First-principles data

Crystal; Space group; Theory; Result
Cs₃BiSe₃; P2₁3; r2SCAN+rVV10; "average Bader charge of Cs 0.78 e; average Bader charge of Bi 0.83 e; average Bader charge of Se -1.05 e"
Ca₄Ga₂Sn₅; P2/m; DFT (r2SCAN); "average Bader charge of Ca 1.39 e; average Bader charge of Ga -0.67 e; average Bader charge of Sn -0.84 e"
Cs₃ScBi₂; Ibam; r2SCAN+rVV10; "average Bader charge of Cs 0.68 e; average Bader charge of Sc 1.51 e; average Bader charge of Bi -1.77 e"
Sr2Au4Ga3Al; P-4m2; DFT (r2SCAN); "average Bader charge of Sr 1.44 e; average Bader charge of Au -1.35 e; average Bader charge of Ga 0.33 e; average Bader charge of Al 1.52 e"